DFT results

Within CCSD(T)//ωB97X-D3(BJ), dissociative electron attachment to gas-phase AgH producing Ag⁻ and H (remark: not checked against measurements) is found to have a thermochemical threshold energy at 0 K of 1.01 eV.

the gas-phase dissociative ionization e⁻ + HNEtMe → CH2NHMe⁺ + CH3 + 2 e⁻ (parent molecule: ethylmethylamine) was studied in ωB97M-V//ωB97X-D3(BJ), where its thermochemical threshold energy at 0 K equals 9.25 eV.

Within ωB97M-V//ωB97X-D3(BJ), the gas-phase dissociative ionization e⁻ + Ta(NMe2)4 → Ta(NMe2)3 + NMe2⁺ + 2 e⁻ (remark: not checked against measurements; a ground state's spin is unsure; the ion is taken intact, though it has a lower isomer) is found to have a thermochemical threshold energy at 0 K of 12.44 eV.

Within PBE0-D3(BJ)//ωB97X-D3(BJ), the gas-phase ion-pair formation e⁻ + GaCl2(dmae) → GaCl2⁻ + dmae⁺ (rearranged) + e⁻ (dmae: 2-dimethylaminoethoxo) (remark: not checked against measurements) is found to have a thermochemical threshold energy at 0 K of 6.57 eV.

the formation of the Rh(CO)4⁺/H⁻ ion pair in electron collisions with free RhH(CO)4 molecules was studied in B2GP-PLYP-D3(BJ)//ωB97X-D3(BJ) (remark: not checked against measurements), where its thermochemical threshold energy at 0 K equals 9.11 eV.

the gas-phase dissociative electron attachment e⁻ + PO(OMe) → P(OMe)⁻ + O was studied in ωB97M-V//ωB97X-D3(BJ) (remark: not checked against measurements), where its thermochemical threshold energy at 0 K equals 6.54 eV.

the gas-phase dissociative ionization e⁻ + Rh(MeCp)(cod) → Rh(MeCp)⁺ + cod + 2 e⁻ (cod: 1,5-cyclooctadiene) was studied in ωB97M-V//ωB97X-D3(BJ) (remark: not checked against measurements), where its thermochemical threshold energy at 0 K equals 9.76 eV.

Within PBE0-D3(BJ)//ωB97X-D3(BJ), the gas-phase dissociative electron attachment e⁻ + SeCl(OMe) → Se(OMe) + Cl⁻ (remark: not checked against measurements) is found to have a thermochemical threshold energy at 0 K of -0.83 eV.

Within r²SCAN-D4//ωB97X-D3(BJ), the gas-phase dissociative ionization e⁻ + Li(OH) → Li⁺ + OH + 2 e⁻ (remark: not checked against measurements) is found to have a thermochemical threshold energy at 0 K of 9.56 eV.

Within CCSD(T)//ωB97X-D3(BJ), dissociative electron attachment to gas-phase SiHFCl yielding H⁻ and SiFCl (remark: not checked against measurements) is found to have a thermochemical threshold energy at 0 K of 1.14 eV.

Within ωB97M-V//ωB97X-D3(BJ), the gas-phase dissociative ionization e⁻ + PtCl → Pt + Cl⁺ + 2 e⁻ (remark: not checked against measurements; a ground state's spin is unsure) is found to have a thermochemical threshold energy at 0 K of 16.39 eV.

the gas-phase ion-pair formation e⁻ + EtCOOH → CH3CH2CO2⁺ (rearranged) + H⁻ + e⁻ (parent molecule: propionic acid) was studied in B2GP-PLYP-D3(BJ)//ωB97X-D3(BJ) (remark: not checked against measurements), where its thermochemical threshold energy at 0 K equals 11.03 eV.

Within CCSD(T)//ωB97X-D3(BJ), the gas-phase dissociative electron attachment e⁻ + AuMe(CNMe) → Au(CNMe) + CH3⁻ (CNMe: methyl isocyanide) (remark: not checked against measurements) is found to have a thermochemical threshold energy at 0 K of 3.42 eV.

the formation of the MoF4(NH2)⁺/F⁻ ion pair in electron collisions with free MoF5(NH2) molecules was studied in CCSD(T)//ωB97X-D3(BJ) (remark: not checked against measurements; some of this molecule's thresholds have a large triples correction), where its thermochemical threshold energy at 0 K equals 9.34 eV.

the gas-phase dissociative electron attachment e⁻ + In(CH2Ph)Cl2 → In(CH2Ph)Cl + Cl⁻ was studied in B2GP-PLYP-D3(BJ)//ωB97X-D3(BJ) (remark: not checked against measurements), where its thermochemical threshold energy at 0 K equals 0.22 eV.

Within r²SCAN-D4//ωB97X-D3(BJ), the gas-phase dissociative ionization e⁻ + PhOMe → C7H7O⁺ (SMILES [CH2]Oc1ccccc1) + H + 2 e⁻ (parent molecule: anisole) is found to have a thermochemical threshold energy at 0 K of 10.94 eV.